Calculations on an O vacancy with Mg in place of Hf beside it near the interface of monoclinic HfO2(001) on amorphous SiO2 (located in the monoclinic-phase HfO2, 0.2 Å off interface #1) with HISS (remark: one site in one model; a metastable level in HSE06; a nearby site is lower; a lower state of another sort isn't counted; the same calculation in HSE06 missed its lab check) yield a transition level above valence band of monoclinic HfO2 (+1/0) of 1.39 eV and a transition level above valence band of monoclinic HfO2 (0/-1) of 4.83 eV.